formula	space group	theory	work function [eV]
(10-12)-oriented GaZr3N2 surface	P63/mmc	r²SCAN	3.74
(001)-oriented Co6GeSi surface	Pmmn	r²SCAN	4.84
(013)-oriented LaPd4B surface	Pnma	r²SCAN	3.89
(11-26)-oriented Ti2MnCo3 surface	R-3m	r²SCAN	4.10
(141)-oriented TiNb2B4 surface	Immm	r²SCAN	3.75
(11-20)-oriented WPN surface	P3m1	r²SCAN	3.73
(011)-oriented Pt2PdSi surface	Pnma	r²SCAN	5.00
(010)-oriented Sc2InO surface	Cmcm	r²SCAN+rVV10	4.60